Simulation summary

C (Fd-3m, no. 227), substitutional Pd impurity (Pd_C), lowest-energy configuration for each charge state by DD-r2SCAN (remark: the spin is unsure) => acceptor ionization energy (0/-) 3.60 eV, rate of change with pressure of E_T − E_V for the (0/-1) level 5 meV/GPa, d[E_C − ε(0/-1)]/dP 1 meV/GPa
a-GaZnO (Ga:Zn = 1:1), O atom (bonded to 2 Ga and 1 Zn at 1.83 to 1.98 Å), non-defective cell, melt-quench realization 5 by LAK on r2SCAN geometries (remark: such values missed their lab check; a learned potential made the glass) => C_Q(¹⁷O) 4.93 MHz
the reaction CH3CH2OH* → CH3CH2O* + H* on Mo(110) precovered with 1.8 CH2CHCHCH2 per nm², 1.12 nm² cell by RPBE//rev-vdW-DF2 (remark: the layer has a lower arrangement that the search missed; any barrier to entering the layer is left out) => transition-state energy referenced to the vapour-phase reactant 0.38 eV
NbB2 (P6/mmm, no. 191), Hf diffusing by the vacancy mechanism, occupying the Nb lattice site, associated with a missing Nb atom by r²SCAN => Bader charge on Hf in the most stable configuration 1.73 e, magnetic moment of Hf in the lowest-energy state 0 μ_B, defect-induced volume change upon relaxation, lowest-energy state -2.8 Å3, shortest Hf–B interatomic distance in the most stable configuration 2.45 angstrom, shortest Hf–Nb interatomic distance in the most stable configuration 3.11 angstrom
unsupported (010) nanosheet comprising 6 cationic layers of orthorhombic Pca21-HfO2, polar c axis, coverage of 2 HCl per 26 Å² on each face by PBEsol on r2SCAN+rVV10 geometries (remark: not checked against measurements; the bare film is only metastable) => ΔE per adsorbed HCl with respect to the clean film (negative when adsorption is favored) -1.792 eV
a-InGaO (In:Ga = 1:5), O atom (neighbours Ga at 1.81 Å (which has 4 O), Ga at 1.96 Å (5 O), Ga at 1.98 Å (5 O)), pristine, quenched model 2, 1 eV broadening, energies calibrated against the measured ZnO peak by r2SCAN with a full core hole (remark: not checked against measurements; a learned potential made the glass) => O K-edge XANES peak height (absolute cross section, peak 1 of 4) 0.92 Mb, maximum cross-section σ_max of O K-edge absorption peak 2 of 4 0.85 Mb, peak absorption cross section σ_peak at the oxygen K edge (3rd peak out of 4) 0.96 Mb, O K-edge NEXAFS peak height (absolute cross section, 4th of 4 peaks) 0.48 Mb
atomic N on the (111) facet of Ir precovered with 1.9 MeCp ligands per square nanometre, 1.61 nm² surface supercell by rev-vdW-DF2 => net QTAIM charge on the adsorbate -0.79 e, adsorbate-induced work function change 0.03 eV, highest harmonic vibrational frequency of the adsorbate 536 cm-1
F⁻-mediated scission, with NH4⁺ present, of the Ge-Ge σ bond in Ge(GeH3)2(OH)-GeH3 in water (cluster model of germanium), with 3 extra waters treated explicitly, 1 mol L⁻¹ preassembled etchant, direct pathway involving no adduct by PBE0-D3(BJ)/SMD//B3LYP-D4 (remark: this method missed its lab check; no saddle was found, so a constrained structure stands in for it) => ΔG‡ of the first step (concerted Ge–F formation and Ge–Ge cleavage) measured from the separated reactants at 25 °C 122.5 kJ mol⁻¹
a-InZnO (In:Zn = 1:5), O atom (bonded to 1 In and 3 Zn; 3.78 Å from the defect) at interstitial H (charge +1; as a hydroxyl; nearest metals Zn at 2.3 Å, Zn at 2.3 Å, Zn at 2.6 Å, Zn at 2.6 Å and Zn at 2.7 Å) by LAK on r2SCAN geometries (remark: such values missed their lab check; a learned potential made the glass) => C_Q(¹⁷O) 1.86 MHz
amorphous mixed oxide of indium, gallium and zinc in the atomic proportions 4:1:1, Zn atom (bonded to 4 O; to 5 O without the defect; 2.51 Å from the defect) at an O vacancy (charge +2; the missing O was bonded to 3 In and 2 Zn; nearest metals In at 2.3 Å, Zn at 2.5 Å, In at 2.5 Å, Zn at 2.5 Å and In at 2.6 Å) by r²SCAN (remark: such values missed their lab check; a learned potential made the glass; includes a lasting rearrangement of the glass) => QCC C_Q for Zn-67 19.1 MHz, electric field gradient asymmetry parameter 0.69
fourth transition state in the aqueous cleavage of the Si-O bond of Si(OH)2F-OH by acid hydrolysis with H3O⁺, 3 further explicit waters, etchant at 1 mol/L, associative path; at this point: Si-O breaks by ωB97M-V/SMD//B3LYP-D4 => Si(central)–O(leaving) Wiberg index 0.19, q_IAO(central Si) 1.98 e, IAO charge on the leaving O -0.74 e
O/Ta(110) with 9.8 O atoms nm⁻² adsorbed on the originally clean surface, reaction H2O(g) → O(surface) + H2(g), surface unit cell of 0.92 nm² by rev-vdW-DF2//r2SCAN+rVV10 (remark: r2SCAN+rVV10 missed its lab check) => average reaction energy from zero to this coverage -2.46 eV
short-circuited Ru/wz-AlN/Ru heterostructure with all layers (0001)-oriented, 8 cation planes thick, hcp Ru strained to fit the film, abrupt single-domain model, with 2/3 N added for each outermost cation at its top interface, polarized away from the top interface, at the interface that the polarization points away from by r2SCAN+rVV10 (remark: not checked against measurements) => areal density of N-N bonds 8.0 per nm², shortest length of N-N bonds 1.42 Å, mean length of N-N bonds 1.44 Å
am-Ga2O3, Ga atom (with a share of the trapped electrons; neighbours O at 1.87, 1.89 and 1.89 Å; nearest metal Ga at 2.41 Å; 3.21 Å from the defect) at interstitial H (charge -1; as a hydroxyl; nearest metals Ga at 2.4 Å, Ga at 2.6 Å, Ga at 2.6 Å, Ga at 2.7 Å and Ga at 2.8 Å) by r2SCAN ΔSCF (remark: not checked against measurements; a learned potential made the glass; metals trap two of the electrons; includes a lasting rearrangement of the glass; without the cell's charged background, about 0.2 eV higher per unit of positive charge) => Ga 2p chemical shift in binding energy, referenced to the average of all Ga sites in the defect-free film -0.72 eV
praseodymium-doped ZrO2, antipolar orthorhombic phase (Pbca), 18.8% of cation sites doped, 4.69% of oxygen sites vacant as compensation, σ = 0, single SQS configuration, Zr26Pr6O61 by r²SCAN (remark: not checked against measurements) => min(a_pc, b_pc, c_pc) 5.178 angstrom, intermediate edge length of the pseudocubic cell 5.203 angstrom, pseudocubic long-axis length 5.297 angstrom
4H-SiC, Zn dopant on a Si site (Zn_Si), hexagonal Si site, net spin 2 μB at charge 0 and 1 μB at charge -1, metastable configuration at charges 0 and -1 by HSE (remark: the spin is unsure) => mass-weighted structural difference ΔQ = (Σ m_i ΔR_i²)^½ between charge states 0 and -1 0.93 amu^½ Å, largest single-atom relaxation between charge states 0 and -1 0.08 angstrom
Ni–I bond cleavage in adsorbed NiI, leaving Ni* and I*, on NiAl(100) with Al termination by r2SCAN+rVV10//rev-vdW-DF2 (remark: this method puts whole depositions too far uphill) => ΔE_r (each adsorbed species calculated separately) 0.20 eV
Mo3Si (Pm-3n, no. 223), Ge dopant on a Si site (Ge_Si) by optB86b-vdW on r2SCAN geometries (remark: not checked against measurements) => Ge impurity formation energy, referenced to bulk Ge and bulk Si 0.61 eV
InGaZnO4 in non-crystalline form, reaction Ga-O + CH3OH → Ga-OCH3 + H-O of one molecule with one Ga-O bond, for the bond with the lowest-energy transition state found by r2SCAN+rVV10 (remark: barely checked against measurements; a learned potential made the glass; probably about 0.2 eV too low, to judge by coupled cluster on molecules; the search is unsure in glasses with a metal; the molecule may have easier ways to react; includes the molecule's move from another atom, where it may react more easily) => reaction barrier measured from the molecule's most stable state beside the bond 0.20 eV
α-cristobalite SiO2(101) surface with a single-silanol density of 4.9 nm⁻², reaction O-SbCl2* + Se(SiMe3)2 → O-SbCl(Se(SiMe3))* + SiMe3Cl (ligand swap with a co-reactant; following O-H* + SbCl3 → O-SbCl2* + HCl; the grafted Sb is bonded to one O of the surface), surface cell area 1.63 nm² by RPBE//r2SCAN+rVV10 (remark: not checked against measurements) => adsorption energy before reaction (negative if bound) 0.28 eV, net reaction energy including product desorption, from separated reactants to separated products -0.15 eV, ΔE_rxn from the separated reactants to the adsorbed products, prior to desorption 0.61 eV, desorption energy of the volatile product -0.76 eV
cuprite Cu2O, pair made of a N dopant on an O site and H at an interstitial site (N_O–H_i), charge 0, Cs symmetry, local vibrational mode: the 3rd highest of 5, a bend or wag of H across its bond to N by PBEsol at r2SCAN's lattice (remark: the structure may be metastable in r2SCAN) => harmonic wavenumber 776 cm-1
an O vacancy holding one H in amorphous In2O3 (in cells of 150 atoms), mean over sites by r²SCAN (remark: a learned potential made the glass; not checked against measurements; only 5 of 12 sites gave a value; in r2SCAN it would probably ionise first at some sites) => minimum barrier for a single hop converting M–H to hydroxyl, q = +1 1.03 eV
product complex of the gas-phase abstraction TiCpCl3 + GeH3 → TiCpCl2 + GeH3Cl, S = 1/2 by PW6B95-D3(BJ)//ωB97X-D3(BJ) (remark: not checked against measurements) => enthalpy change from the free reactants at 298 K -106.8 kJ mol⁻¹
CHF2(a) → CF2(a) + H(a) on the Rh(100) facet by r2SCAN+rVV10//rev-vdW-DF2 (remark: the same calculation in rev-vdW-DF2 missed its lab check) => activation barrier relative to the adsorbed reactant 0.17 eV